1. Si(001)-(2×1)-H surface with the in-plane lattice strained +3.0% from its unstrained value, neutral As atom on Si's site, 2.51 nm² cell: RPBE//r²SCAN+rVV10 (remark: r2SCAN+rVV10 missed its lab check) E(top layer) − E(layer 9) 0.22 eV, E(layer 2) − E(layer 9) -0.07 eV, E_seg, 9th → 3rd layer, between dimer rows (negative if favorable) 0.07 eV, ΔE(9→3) under a dimer row, negative when favorable -0.11 eV, E(layer 4, between dimer rows) − E(layer 9) 0.06 eV, E(layer 4, under a dimer row) − E(layer 9) -0.04 eV
2. H-covered Si(001)-2×1, strained by +3.0% in its plane, neutral C atom on Si's site, 2.51 nm² cell: HSE06-D3(BJ)//r²SCAN+rVV10 (remark: r2SCAN+rVV10 missed its lab check) E(top layer) − E(layer 9) -1.17 eV, E(layer 2) − E(layer 9) -0.44 eV, E_seg, 9th → 3rd layer, between dimer rows (negative if favorable) 0.55 eV, ΔE(9→3) under a dimer row, negative when favorable -0.66 eV, E(layer 4, between dimer rows) − E(layer 9) 0.32 eV, E(layer 4, under a dimer row) − E(layer 9) -0.47 eV
3. clean Si(001)-(2×1), neutral Ge atom on Si's site, 2.36 nm² cell: rev-vdW-DF2//r²SCAN+rVV10 (remark: r2SCAN+rVV10 missed its lab check) E(top layer) − E(layer 9) -0.41 eV, E(layer 2) − E(layer 9) -0.05 eV, E_seg, 9th → 3rd layer, between dimer rows (negative if favorable) -0.05 eV, ΔE(9→3) under a dimer row, negative when favorable 0.02 eV, E(layer 4, between dimer rows) − E(layer 9) -0.04 eV, E(layer 4, under a dimer row) − E(layer 9) 0.02 eV
4. Si(001)-(2×1)-H surface with the in-plane lattice strained +1.5% from its unstrained value, neutral P atom on Si's site, 2.44 nm² cell: rev-vdW-DF2//r²SCAN+rVV10 (remark: r2SCAN+rVV10 missed its lab check) E(top layer) − E(layer 9) 0.06 eV, E(layer 2) − E(layer 9) -0.09 eV, E_seg, 9th → 3rd layer, between dimer rows (negative if favorable) 0.21 eV, ΔE(9→3) under a dimer row, negative when favorable -0.23 eV, E(layer 4, between dimer rows) − E(layer 9) 0.13 eV, E(layer 4, under a dimer row) − E(layer 9) -0.14 eV